First-principles data

Q: What does r2SCAN give for Ba3O2Br (11-1) (P2_1/m, No. 11)?
A: The work function φ is 1.97 eV.